Simulation summary

| Formula | Space group | System | Functional | net atomic charge of Se from Bader analysis, defect charge state +1 [e] |
|---|---|---|---|---|
| Al4Sb3As | P-43m | Se on As's site, an ordered alloy | r²SCAN+rVV10 | -1.56 |